Computed values

At the PBEsol ΔSCF on r²SCAN+rVV10 geometries level, a C atom (in CH5AlN; bonded to 3 H and Al) of the adsorbed product of the step N-AlMe2* + NH3 → N-AlMe(NH2)* + CH4 (earlier: AlMe3 monomer binds at N-H and loses Me as CH4) on AlN(10-10), with one NH2 on each top Al and one H on each top N (coverage 1.08 per nm²) (remark: not checked against measurements; the product may have lower forms) shows a ΔEB(C 1s) relative to gaseous Me3Al (reference C bound to 3 H and Al) of -1.66 eV.

According to rev-vdW-DF2, Cu(P(CH3)3)Cp adsorbed on Al-terminated θ-CuAl2(001) (remark: this method missed its lab check) has a formation energy (against Cu(P(CH3)3)Cp(g)) of -1.77 eV and a formation energy w.r.t. Cu(s) + CH₄(g) + PH₃(g) + H₂(g) of 5.94 eV.

At the harmonic transition-state theory on optB88-vdW//rev-vdW-DF2 level, surface decomposition of SiH₃N(CH₃)₂* to SiH₂N(CH₃)₂* + H* on the Si termination of CoSi₂(111) (remark: the same calculation in rev-vdW-DF2 missed its lab check on barriers; the saddle is mainly another motion than the bond's breaking) shows a base-10 logarithm of the forward reaction rate constant in s⁻¹ at 200 °C of 7.7, a base-10 logarithm of the forward reaction rate constant in s⁻¹ at 300 °C of 8.6, a base-10 logarithm of the forward reaction rate constant in s⁻¹ at 400 °C of 9.2, a 300 °C reverse rate constant per site at unit coverages, log10(k/s⁻¹) of 0.4 and a reactive sticking coefficient at 300 °C (log10) of -1.2.

At the LAK on r²SCAN geometries level, an O atom (bonded to 3 In and 1 Ga; 3.51 Å from the defect) at an O vacancy holding one H (charge +1; as H on metal; the missing O was bonded to 1 In, 1 Ga and 2 Zn; nearest metals Ga at 1.8 Å, Zn at 2.0 Å, In at 2.1 Å, Zn at 2.7 Å and Zn at 3.0 Å) in non-crystalline In–Ga–Zn oxide with [In]:[Ga]:[Zn] = 5:1:6 (remark: such values missed their lab check; a learned potential made the glass) shows a ¹⁷O QCC (C_Q) of -1.91 MHz.

At the transition-state theory with Eckart tunneling on ωB97M-V//ωB97X-D3(BJ) level, the gas-phase silylation Si(CH3)3(N(CH3)2) + Si2H6 → CH3Si(CH3)2SiH3 + SiH3N(CH3)2 (remark: not checked against measurements) shows a log₁₀ of the second-order rate constant (cm³ molecule⁻¹ s⁻¹) in the infinite-pressure limit at 100 °C of -41.0, a log₁₀ of the second-order rate constant (cm³ molecule⁻¹ s⁻¹) in the infinite-pressure limit at 200 °C of -35.8, a log₁₀ of the second-order rate constant (cm³ molecule⁻¹ s⁻¹) in the infinite-pressure limit at 300 °C of -32.4 and a log₁₀ of the second-order rate constant (cm³ molecule⁻¹ s⁻¹) in the infinite-pressure limit at 400 °C of -29.9.

At the HSE06 on r²SCAN+rVV10 geometries level, the antipolar Pbca phase of ZrO₂ (in-plane cell vectors of the polar phase's (111) plane scaled by 0% biaxial strain, own orientation of lowest energy) (remark: not checked against measurements) shows a highest occupied state relative to that of the polar Pca2_1 film (anion alignment) of -0.12 eV and an E_CBM − E_CBM(polar Pca21 film), aligned at the anions of -0.17 eV.

According to harmonic transition-state theory on RPBE//rev-vdW-DF2, hydrogen abstraction from H₂O* by iPr-amd* yielding OH* and HiPr-amd* on the (111) surface of copper (HiPr-amd: N,N'-diisopropylacetamidine, iPr-amd: N,N'-diisopropylacetamidinate) has a log10(kf/s⁻¹) at 200 °C, per site at unit coverages of 7.4, a log10(kf/s⁻¹) at 300 °C, per site at unit coverages of 8.0, a log10(kf/s⁻¹) at 400 °C, per site at unit coverages of 8.4 and a 300 °C reverse rate constant per site at unit coverages, log10(k/s⁻¹) of 7.4.

At the transition-state theory on optB88-vdW//r²SCAN+rVV10 (no better than guessing on published processes) level, the initial uptake of dicarbonyl(cyclopentadienyl)cobalt with no inhibitor on Cu₂O(100) model of Cu native oxide with 5.6 bridging OH nm⁻² compared with amorphous SiO₂ with 4.1 OH nm⁻² (precursor partial pressure 10 Pa) (remark: r2SCAN+rVV10 missed its lab check on sticking probabilities; first steps on ideal surfaces, not a film's selectivity; one patch of a glass that a learned potential made; the slab has a lower form; this approach missed its lab check on selectivity; uptake on SiO2 may be too low; uptake on oxidised Cu may be too low) shows a log10 of the uptake rate on oxidised Cu over that on SiO₂ at 150 °C of 3.1, a log10 of the uptake rate on oxidised Cu over that on SiO₂ at 250 °C of 2.2 and a log10 of the uptake rate on oxidised Cu over that on SiO₂ at 350 °C of 1.6.